Within DFT-r2SCAN, HfS5Sc2 (#63) is found to have a highest lattice vibrational frequency of 447 cm^-1, a highest Γ-point LO phonon wavenumber of 447 cm^-1, a DOS-weighted average phonon frequency ωav of 212 cm^-1, an equivalent Debye temperature for the first phonon frequency moment of 407 K, a largest frequency gap in the phonon band structure of 0 cm^-1 and a zero-point vibrational energy (ZPVE) of 39.5 meV/atom.

GdO8P2V (#5) was studied in r2SCAN+U, where its highest lattice vibrational frequency equals 1190 cm^-1, its highest Γ-point LO phonon wavenumber equals 1180 cm^-1, its DOS-weighted average phonon frequency ωav equals 486 cm^-1, its equivalent Debye temperature for the first phonon frequency moment equals 933 K, its largest frequency gap in the phonon band structure equals 234 cm^-1 and its zero-point vibrational energy (ZPVE) equals 90.4 meV/atom.

Within r2SCAN+rVV10, BaAu2GeS4 (I222) is found to have a highest lattice vibrational frequency of 388 cm^-1, a highest Γ-point LO phonon wavenumber of 388 cm^-1, a DOS-weighted average phonon frequency ωav of 180 cm^-1, an equivalent Debye temperature for the first phonon frequency moment of 345 K, a largest frequency gap in the phonon band structure of 55 cm^-1 and a zero-point vibrational energy (ZPVE) of 33.5 meV/atom.

Within DFT-r2SCAN, P2YbZn2 (#164) (remark: may be too low, without LO-TO splitting) is found to have a highest lattice vibrational frequency of 336 cm^-1.

AuF5Zn (#2) was studied in DFT-r2SCAN, where its highest lattice vibrational frequency equals 643 cm^-1, its highest Γ-point LO phonon wavenumber equals 643 cm^-1, its DOS-weighted average phonon frequency ωav equals 266 cm^-1, its equivalent Debye temperature for the first phonon frequency moment equals 509 K, its largest frequency gap in the phonon band structure equals 135 cm^-1 and its zero-point vibrational energy (ZPVE) equals 49.4 meV/atom.

Within DFT-r2SCAN, Cr4Se3S3 (R3) is found to have a highest lattice vibrational frequency of 369 cm^-1, a highest Γ-point LO phonon wavenumber of 354 cm^-1, a DOS-weighted average phonon frequency ωav of 217 cm^-1, an equivalent Debye temperature for the first phonon frequency moment of 416 K, a largest frequency gap in the phonon band structure of 20 cm^-1 and a zero-point vibrational energy (ZPVE) of 40.4 meV/atom.

B2N4Sr3 (#221) was studied in DFT-r2SCAN, where its highest lattice vibrational frequency equals 1795 cm^-1, its highest Γ-point LO phonon wavenumber equals 1764 cm^-1, its DOS-weighted average phonon frequency ωav equals 421 cm^-1, its equivalent Debye temperature for the first phonon frequency moment equals 808 K, its largest frequency gap in the phonon band structure equals 602 cm^-1 and its zero-point vibrational energy (ZPVE) equals 78.3 meV/atom.

BiInS4Zn (#74) was studied in DFT-r2SCAN, where its highest lattice vibrational frequency equals 339 cm^-1, its DOS-weighted average phonon frequency ωav equals 173 cm^-1, its equivalent Debye temperature for the first phonon frequency moment equals 333 K, its largest frequency gap in the phonon band structure equals 0 cm^-1, its zero-point vibrational energy (ZPVE) equals 32.2 meV/atom and its mass-specific isochoric heat capacity at 298 K equals 0.315 J/g·K.

Within r2SCAN+U, F4InV (#15) is found to have a highest lattice vibrational frequency of 619 cm^-1, a highest Γ-point LO phonon wavenumber of 610 cm^-1, a DOS-weighted average phonon frequency ωav of 246 cm^-1, an equivalent Debye temperature for the first phonon frequency moment of 473 K, a largest frequency gap in the phonon band structure of 12 cm^-1 and a zero-point vibrational energy (ZPVE) of 45.8 meV/atom.

Within DFT-r2SCAN, HoTaO4 (P2/c) is found to have a highest lattice vibrational frequency of 833 cm^-1, a highest Γ-point LO phonon wavenumber of 833 cm^-1, a DOS-weighted average phonon frequency ωav of 363 cm^-1, an equivalent Debye temperature for the first phonon frequency moment of 697 K, a largest frequency gap in the phonon band structure of 0 cm^-1 and a zero-point vibrational energy (ZPVE) of 67.6 meV/atom.

Bi2O2Sr5 (#123) was studied in r2SCAN+rVV10, where its highest lattice vibrational frequency equals 398 cm^-1, its DOS-weighted average phonon frequency ωav equals 145 cm^-1, its equivalent Debye temperature for the first phonon frequency moment equals 277 K, its largest frequency gap in the phonon band structure equals 17 cm^-1, its zero-point vibrational energy (ZPVE) equals 26.9 meV/atom and its mass-specific isochoric heat capacity at 298 K equals 0.239 J/g·K.

Al2BaO14P4 (#2) was studied in DFT-r2SCAN, where its highest lattice vibrational frequency equals 1314 cm^-1, its highest Γ-point LO phonon wavenumber equals 1314 cm^-1, its DOS-weighted average phonon frequency ωav equals 535 cm^-1, its equivalent Debye temperature for the first phonon frequency moment equals 1027 K, its largest frequency gap in the phonon band structure equals 123 cm^-1 and its zero-point vibrational energy (ZPVE) equals 99.6 meV/atom.

Al5CoSc (#123) was studied in DFT-r2SCAN, where its highest lattice vibrational frequency equals 398 cm^-1, its DOS-weighted average phonon frequency ωav equals 260 cm^-1, its equivalent Debye temperature for the first phonon frequency moment equals 499 K, its largest frequency gap in the phonon band structure equals 0 cm^-1, its zero-point vibrational energy (ZPVE) equals 48.3 meV/atom and its mass-specific isochoric heat capacity at 298 K equals 0.637 J/g·K.

NbPt2 (#71) was studied in DFT-r2SCAN, where its highest lattice vibrational frequency equals 269 cm^-1, its DOS-weighted average phonon frequency ωav equals 138 cm^-1, its equivalent Debye temperature for the first phonon frequency moment equals 265 K, its largest frequency gap in the phonon band structure equals 0 cm^-1, its zero-point vibrational energy (ZPVE) equals 25.7 meV/atom and its mass-specific isochoric heat capacity at 298 K equals 0.149 J/g·K.

Within r2SCAN+rVV10, CdI2-type silicon(IV) sulfide is found to have a highest lattice vibrational frequency of 593 cm^-1, a highest Γ-point LO phonon wavenumber of 592 cm^-1, a DOS-weighted average phonon frequency ωav of 304 cm^-1, an equivalent Debye temperature for the first phonon frequency moment of 583 K, a largest frequency gap in the phonon band structure of 0 cm^-1 and a zero-point vibrational energy (ZPVE) of 56.5 meV/atom.

Within DFT-r2SCAN, GaS3Sr (#2) is found to have a highest lattice vibrational frequency of 438 cm^-1, a DOS-weighted average phonon frequency ωav of 196 cm^-1, an equivalent Debye temperature for the first phonon frequency moment of 375 K, a largest frequency gap in the phonon band structure of 47 cm^-1, a zero-point vibrational energy (ZPVE) of 36.4 meV/atom and a mass-specific isochoric heat capacity at 298 K of 0.448 J/g·K.

Within DFT-r2SCAN, CFe2Si2Y2 (#12) is found to have a highest lattice vibrational frequency of 845 cm^-1, a DOS-weighted average phonon frequency ωav of 279 cm^-1, an equivalent Debye temperature for the first phonon frequency moment of 535 K, a largest frequency gap in the phonon band structure of 342 cm^-1, a zero-point vibrational energy (ZPVE) of 51.9 meV/atom and a mass-specific isochoric heat capacity at 298 K of 0.413 J/g·K.

Within r2SCAN+rVV10, Ga2Sb4Sr3 (#15) is found to have a highest lattice vibrational frequency of 213 cm^-1, a highest Γ-point LO phonon wavenumber of 213 cm^-1, a DOS-weighted average phonon frequency ωav of 112 cm^-1, an equivalent Debye temperature for the first phonon frequency moment of 214 K, a largest frequency gap in the phonon band structure of 9 cm^-1 and a zero-point vibrational energy (ZPVE) of 20.8 meV/atom.

Within DFT-r2SCAN, Ca2O8Ru3 (#12) is found to have a highest lattice vibrational frequency of 665 cm^-1, a highest Γ-point LO phonon wavenumber of 665 cm^-1, a DOS-weighted average phonon frequency ωav of 358 cm^-1, an equivalent Debye temperature for the first phonon frequency moment of 688 K, a largest frequency gap in the phonon band structure of 0 cm^-1 and a zero-point vibrational energy (ZPVE) of 66.7 meV/atom.

Bi12NbO20 (#197) was studied in DFT-r2SCAN (remark: may be too low, without LO-TO splitting), where its highest lattice vibrational frequency equals 789 cm^-1.

Ba2CeO6Sb (#12) was studied in r2SCAN+U, where its highest lattice vibrational frequency equals 728 cm^-1, its DOS-weighted average phonon frequency ωav equals 278 cm^-1, its equivalent Debye temperature for the first phonon frequency moment equals 533 K, its largest frequency gap in the phonon band structure equals 86 cm^-1, its zero-point vibrational energy (ZPVE) equals 51.7 meV/atom and its mass-specific isochoric heat capacity at 298 K equals 0.328 J/g·K.

Within r2SCAN+U+rVV10, Mn4SiO4(TeO3)Br2 (P21/m) is found to have a highest lattice vibrational frequency of 965 cm^-1, a highest Γ-point LO phonon wavenumber of 965 cm^-1, a DOS-weighted average phonon frequency ωav of 322 cm^-1, an equivalent Debye temperature for the first phonon frequency moment of 617 K, a largest frequency gap in the phonon band structure of 106 cm^-1 and a zero-point vibrational energy (ZPVE) of 59.8 meV/atom.

Within DFT-r2SCAN, Mg3MoO6 (#146) is found to have a highest lattice vibrational frequency of 814 cm^-1, a highest Γ-point LO phonon wavenumber of 812 cm^-1, a DOS-weighted average phonon frequency ωav of 394 cm^-1, an equivalent Debye temperature for the first phonon frequency moment of 756 K, a largest frequency gap in the phonon band structure of 37 cm^-1 and a zero-point vibrational energy (ZPVE) of 73.3 meV/atom.

FeMgO7P2 (#2) was studied in r2SCAN+U, where its highest lattice vibrational frequency equals 1252 cm^-1, its highest Γ-point LO phonon wavenumber equals 1251 cm^-1, its DOS-weighted average phonon frequency ωav equals 500 cm^-1, its equivalent Debye temperature for the first phonon frequency moment equals 959 K, its largest frequency gap in the phonon band structure equals 190 cm^-1 and its zero-point vibrational energy (ZPVE) equals 92.9 meV/atom.

Within DFT-r2SCAN, nadorite (ClO2PbSb) is found to have a highest lattice vibrational frequency of 603 cm^-1, a highest Γ-point LO phonon wavenumber of 603 cm^-1, a DOS-weighted average phonon frequency ωav of 222 cm^-1, an equivalent Debye temperature for the first phonon frequency moment of 427 K, a largest frequency gap in the phonon band structure of 7 cm^-1 and a zero-point vibrational energy (ZPVE) of 41.4 meV/atom.

IKO6Pt (#149) was studied in DFT-r2SCAN, where its highest lattice vibrational frequency equals 679 cm^-1, its highest Γ-point LO phonon wavenumber equals 679 cm^-1, its DOS-weighted average phonon frequency ωav equals 379 cm^-1, its equivalent Debye temperature for the first phonon frequency moment equals 727 K, its largest frequency gap in the phonon band structure equals 109 cm^-1 and its zero-point vibrational energy (ZPVE) equals 70.5 meV/atom.

ordered GeSe0.75S0.25 (#2) was studied in r2SCAN+rVV10, where its highest lattice vibrational frequency equals 296 cm^-1, its highest Γ-point LO phonon wavenumber equals 294 cm^-1, its DOS-weighted average phonon frequency ωav equals 146 cm^-1, its equivalent Debye temperature for the first phonon frequency moment equals 280 K, its largest frequency gap in the phonon band structure equals 34 cm^-1 and its zero-point vibrational energy (ZPVE) equals 27.1 meV/atom.

Within r2SCAN+rVV10, AsBO3 (#2) is found to have a highest lattice vibrational frequency of 1412 cm^-1, a highest Γ-point LO phonon wavenumber of 1412 cm^-1, a DOS-weighted average phonon frequency ωav of 531 cm^-1, an equivalent Debye temperature for the first phonon frequency moment of 1019 K, a largest frequency gap in the phonon band structure of 213 cm^-1 and a zero-point vibrational energy (ZPVE) of 98.8 meV/atom.

As2CdK4 (#166) was studied in r2SCAN+rVV10, where its highest lattice vibrational frequency equals 276 cm^-1, its highest Γ-point LO phonon wavenumber equals 276 cm^-1, its DOS-weighted average phonon frequency ωav equals 103 cm^-1, its equivalent Debye temperature for the first phonon frequency moment equals 198 K, its largest frequency gap in the phonon band structure equals 53 cm^-1 and its zero-point vibrational energy (ZPVE) equals 19.2 meV/atom.

Within DFT-r2SCAN, K3Nb(O2)4 (potassium tetraperoxoniobate(V)) (#121) is found to have a highest lattice vibrational frequency of 911 cm^-1.

Within DFT-r2SCAN, B3Ca4HoO10 (#8) is found to have a highest lattice vibrational frequency of 1371 cm^-1, a highest Γ-point LO phonon wavenumber of 1367 cm^-1, a DOS-weighted average phonon frequency ωav of 465 cm^-1, an equivalent Debye temperature for the first phonon frequency moment of 893 K, a largest frequency gap in the phonon band structure of 279 cm^-1 and a zero-point vibrational energy (ZPVE) of 86.6 meV/atom.

CoF6Mg2 (#146) was studied in r2SCAN+U, where its highest lattice vibrational frequency equals 587 cm^-1, its highest Γ-point LO phonon wavenumber equals 587 cm^-1, its DOS-weighted average phonon frequency ωav equals 305 cm^-1, its equivalent Debye temperature for the first phonon frequency moment equals 585 K, its largest frequency gap in the phonon band structure equals 8 cm^-1 and its zero-point vibrational energy (ZPVE) equals 56.7 meV/atom.